Simulation summary

* interstitial C near SiO2 on the (0001)/(000-1) faces of 4H-SiC, model 3, 0.6 Å into the amorphous SiO2 from interface 2, the C face, (000-1), of 4H-SiC against SiO2, bonded to 1 C + 1 O at charge +2, bonded to 1 C + 1 H + 2 Si at charge -2: r²SCAN (remark: one site in one model; includes a wider rearrangement of the stack; the defect moves or rebonds away from this site; the same calculation in HSE06 missed its lab check) trap energy ET − EV for the 0/-1 transition, with EV of 4H-SiC 2.26 eV
* hydroxyl-covered m-ZrO2(-111) with terminal OH at 2.3/nm², bridging OH at 2.3/nm² and H2O at 2.3/nm², adsorbed product of the step O-H* + GaMe3 → O-GaMe2* + CH4, 0.75 nm⁻² coverage: r²SCAN on r²SCAN+rVV10 geometries (remark: the product may have lower forms) adsorption-induced vacuum level shift ΔE_vac (relative to the surface without adsorbate) 0.13 eV
* fluorinated TiO2 anatase (101), 5.2 terminal and 5.2 bridging F atoms per nm², etch step *TiF2 + HF(g) → *TiF2-F + H (on 1 O) (HF splitting its H-F bond), 1.16 nm² slab model: RPBE//r²SCAN+rVV10 (remark: not checked against measurements) adsorption energy of the pre-reaction complex (negative if exothermic) 0.01 eV, energy change on forming the product from the separated reactants 0.98 eV
* clean GaAs(110) surface after uptake of 3.0 Br atoms/nm², removal of one surface atom as GaBr(g), A = 1.35 nm² per surface cell: RPBE//r²SCAN+rVV10 (remark: not checked against measurements; a rebuilt layer, which a real surface needn't reach; an upper bound) energy of removal at the most favourable site found, using surface ligands where any are needed 1.65 eV
* a-In–Ga–Zn–O with cation ratio In:Ga:Zn = 2:1:3, O atom (bonded to 1 In, 2 Ga and 1 Zn; 3.34 Å from the defect) at two interstitial H from a split H2 (charge 0; as one H on metal and a hydroxyl; the metals nearest to either H are Zn at 1.7 Å, Zn at 1.8 Å, Zn at 2.2 Å, In at 2.6 Å and In at 2.8 Å): HSE06 on r²SCAN geometries (remark: such values missed their lab check; a learned potential made the glass) ¹⁷O QCC (C_Q) 3.58 MHz
* rhombohedral LaAlO3 (R-3c), interstitial Ga (Ga_i) diffusion, path: the lowest for long-range travel, charge +1: GGA-PBEsol (remark: not checked against measurements) migration barrier 1.08 eV
* monoclinic HfO2, Ti–N complex (Ti_Hf–N_i), charge state +1: r²SCAN Bader charge of one Hf atom 3.1 Å from the defect center 2.65 e, Bader charge of one O atom 3.1 Å from the defect center -1.28 e, Bader charge of one O atom 3.2 Å from the defect center -1.27 e, Bader charge of one Hf atom 3.3 Å from the defect center 2.65 e, Bader charge of one O atom 3.5 Å from the defect center -1.35 e, Bader charge of one Hf atom 3.5 Å from the defect center 2.65 e
* the transition state of the gas-phase protolysis SiH2IOH + H2O → SiH2(OH)2 + HI, singlet path: ωB97X-D3(BJ) breaking Si–I bond length 2.94 Å, Si–I Mayer BO (bond being broken) 0.52, breaking H–O bond length 1.02 Å, H–O Mayer BO (bond being broken) 0.77, length of the developing silicon–oxygen bond 1.81 Å, Mayer's bond order for the nascent silicon-oxygen bond 0.74
* SiMe3(NHSiMe3) adsorbed on fluorinated bixbyite In2O3(111), with 3.4 bridging F per nm², molecular adsorbate, areal density 0.56 nm⁻²: HSE06-D3//r²SCAN+rVV10 (remark: not checked against measurements) adsorption energy, defined as E(adsorbate/surface) − E(surface) − E(free adsorbate) -1.28 eV
* fluorine substituting for oxygen in amorphous indium gallium zinc oxide (In:Ga:Zn = 3:1:2), at an O site originally bonded to Zn at 1.94 Å, Ga at 1.95 Å, Zn at 2.06 Å, In at 2.24 Å, Fermi level at the conduction band minimum, against ½F2 and ½O2: DD-PBE0 (remark: a learned potential made the glass; not checked against measurements; one site in one model; may include the glass's own relaxation; includes a lasting rearrangement of the glass) formation energy in charge state +1 -1.09 eV
* cyclic C(CH)CCCHCH adsorbed on Al-terminated Ni2Al3(10-11): r²SCAN+rVV10//rev-vdW-DF2 (remark: the same calculation in rev-vdW-DF2 missed its lab check) ΔE_form (ref. CH4(g) and H2(g)) 7.61 eV
* hydroxyl-covered hexagonal La2O3(0001) bearing 10.0 OH groups per square nanometer, Zr atom (in C6H16N2Zr; bonded to 2 N, and to 3 O of the surface) of the adsorbed product of the step O-H* + O-Zr(NEtMe)3* → (O)2Zr(NEtMe)2* + HNEtMe (earlier: Zr(NEtMe)4 binds at O-H and loses NEtMe as HNEtMe), 0.83 nm⁻² coverage: r²SCAN ΔSCF on r²SCAN+rVV10 geometries (remark: its lab check passed, but had no case like this; one of several forms of this termination; the surface is metastable, as it has a lower form; its calibration, in a metal, may not carry over; the product may have lower forms; a little less sure, as it converged slowly; less sure for a transition metal in a compound) Zr 3d5/2 core ionization energy (relative to the vacuum level of the surface with no adsorbate, calibrated using one experimental peak) 183.70 eV
* the aqueous cleavage of the Hf-O bond of Hf(OH)3-OHf(OH)3 (a cluster model of HfO2) by F⁻, 2 further explicit waters, etchant at 1 mol/L, a path on which the metal first binds the new group: PBE0-D3(BJ)/SMD//B3LYP-D4 (remark: this method missed its lab check; the change with temperature is unreliable; the metal has fewer neighbors than in many solids, so may react far more easily than its film; the metal may hold too few waters; ωB97M-V's barriers on metals are below measured ones; forms with a further bridge, which can be much lower, were left out) log10 of the per-bond transition state theory rate in s⁻¹ at 80 °C in 1 M etchant 5.6
* β-Ga2O3 (C2/m), Fe–Zn complex (Fe_Ga–Zn_Ga), charge -1, spin 5/2, on the Ga site with 4 O at a mean 1.84 Å and the Ga site with 6 O at a mean 2.00 Å, about C1 symmetry, nucleus: O with 3 Ga at 1.85 to 2.09 Å and 1 Fe at 2.15 Å, 2.15 Å from the atom with the most spin: r²SCAN on HSE06 geometries nuclear quadrupole coupling constant of ¹⁷O -2.59 MHz, site spin magnetisation (Voronoi-cell integration) 0.074 electrons
* β-Si3N4 (P63/m), Mg–Si complex (Mg_Si–Si_N), charge -2, spin 1/2, on the N site with 3 Si at a mean 1.74 Å, about Cs symmetry, nucleus: Si with 3 N at 1.76 to 1.78 Å and 1 Si at 2.21 Å, 2.21 Å from the atom with the most spin, mean of 2 alike: PBEsol on HSE06 geometries (remark: the isotropic part lacks core polarization) isotropic part of the ²⁹Si hyperfine tensor 19.9 MHz, ²⁹Si anisotropic hyperfine parameter b (with A∥ = a + 2b) -2.40 MHz
* amorphous In-Zn oxide (In:Zn = 5:1), In atom (bonded to 6 O; to 5 O without the defect; 3.25 Å from the defect) at interstitial H (charge -1; as a hydroxyl; nearest metals Zn at 2.4 Å, In at 2.6 Å, In at 2.9 Å, In at 3.0 Å and In at 3.0 Å): LAK on r²SCAN geometries (remark: such values missed their lab check, which had only other elements; a learned potential made the glass; the structure isn't a minimum in HSE06; it may ionize in a larger cell; metals trap two of the electrons, and in HSE06 such forms are almost never as stable as charge +1; includes a lasting rearrangement of the glass) indium-115 quadrupolar coupling C_Q 174 MHz
* amorphous gallium zinc oxide with an atomic Ga:Zn ratio of 5:1, Ga atom (bonded to 4 O; 3.96 Å from the defect) at an O vacancy holding one H (charge +1; as H on metal; the missing O was bonded to 3 Ga; nearest metals Ga at 1.8 Å, Ga at 2.3 Å, Ga at 3.1 Å, Zn at 3.1 Å and Ga at 3.5 Å): r²SCAN (remark: not checked against measurements; a learned potential made the glass; without the cell's charged background, about 0.2 eV higher per unit of positive charge; with the core hole its sign may differ) Ga 1s binding energy shift in the initial-state approximation, relative to the Ga mean in the pristine film 0.38 eV, Ga 1s binding energy shift without final-state effects, relative to the same atom in the absence of the defect 0.31 eV
* amorphous SiO2 with 4.1 F per nm², ligand transfer F* + NbCl5 → Cl* + NbFCl4, which hands Cl to a top Si atom (originally bonded to 3 O and 1 F), 1.45 nm² cell: rev-vdW-DF2//r²SCAN+rVV10 (remark: r2SCAN+rVV10 missed its lab check on barriers; one patch of a glass that a learned potential made; the surface is metastable, as it has a lower form) intrinsic activation energy (relative to the adsorbed reactant) 1.23 eV, ΔETS (relative to the separated reactants) 0.70 eV, backward barrier from the adsorbed product state 0.70 eV, effective activation energy Ea,eff (largest uphill climb from any state to a later one, desorption included) 1.23 eV
* Cl substituting for Co at the coincidence interface of B20 CoSi(001) with TiN(001), 0.77 nm² of interface per solute atom, surface cell ratio 4:9, relative rotation 0°, residual TiN strain -2.4% / -2.4%: RPBE (remark: the same calculation in r2SCAN missed its lab check; an idealized interface, with no sites tried inside the TiN; the interface was relaxed in a higher electronic state; the host has moments that may be an artifact) ΔW_sep per solute atom (Rice-Wang), solute on the CoSi fracture surface, negative for embrittlement -3.31 eV
* zincblende InP, Fe at the In position, charge -1, spin 2, about D2d symmetry, nucleus: In with 4 P at 2.54 to 2.57 Å, 4.12 Å from the atom with the most spin, mean of 4 alike: r²SCAN on HSE06 geometries site spin magnetisation (Voronoi-cell integration) 0.016 electrons
* amorphous indium zinc oxide with an atomic In:Zn ratio of 1:3, In atom (with a share of the trapped electrons; neighbours O at 2.16, 2.21, 2.25 and 2.45 Å; nearest metal In at 2.89 Å; 2.93 Å from the defect) at interstitial H (charge -1; as a hydroxyl; nearest metals Zn at 2.4 Å, Zn at 2.9 Å, In at 2.9 Å, Zn at 2.9 Å and In at 3.0 Å): r²SCAN (remark: such values missed their lab check, which had only other elements; a learned potential made the glass; it may ionize in a larger cell; metals trap two of the electrons, and in HSE06 such forms are almost never as stable as charge +1; includes a lasting rearrangement of the glass; the sign means little, as η is near 1) indium-115 quadrupolar coupling C_Q -133 MHz, electric field gradient asymmetry parameter 0.88
* gaseous FeBr, name: iron monobromide: binary-encounter-Bethe (BEB) theory on G0W0 levels//ωB97X-D3(BJ) (remark: not checked against measurements; a ground state's spin is unsure) electron-impact TICS at 70 eV 8.44 Å², electron-impact TICS at 100 eV 8.03 Å², electron-impact TICS at 200 eV 6.35 Å², electron-impact TICS at 500 eV 3.85 Å², electron-impact TICS at 1000 eV 2.38 Å²
* tetragonal SrTiO3 (I4/mcm), Al–H complex (Al_Ti–H_i), charge +1, spin 1/2, about C1 symmetry, nucleus: O with 2 Ti at 1.94 to 1.99 Å and 3 Sr at 2.63 to 2.85 Å, 5.25 Å from the atom with the most spin: HSE (remark: some of the distortion may be the host's own) ¹⁷O HFC principal value Aii (lowest in magnitude) -0.19 MHz, oxygen-17 hyperfine interaction tensor eigenvalue with the middle absolute value -0.22 MHz, largest-magnitude principal value of the ¹⁷O hyperfine tensor -11.6 MHz, A_iso^core(¹⁷O) 3.23 MHz
* alpha-Ge, N-vacancy complex (N_Ge–V_Ge), at the measured lattice, charge -2, spin 1/2, about Cs symmetry, nucleus: Ge with 4 Ge at 2.46 to 2.50 Å, 4.44 Å from the atom with the most spin, mean of 2 alike: r²SCAN on HSE06 geometries (remark: probably depends on the cell's size; sensitive to the k-mesh; the isotropic part lacks core polarization) ⁷³Ge isotropic HF parameter a -8.69 MHz, b(⁷³Ge) (hyperfine tensor with A∥ = a + 2b) -0.95 MHz